| compound | symmetry | functional | result |
|---|---|---|---|
| Li3InO3 | P1 | r²SCAN+rVV10 | net moment 0.00 μB/atom |
| Sr2Mg7As6 | P-31m | r²SCAN | energy of formation -1.00 eV/atom |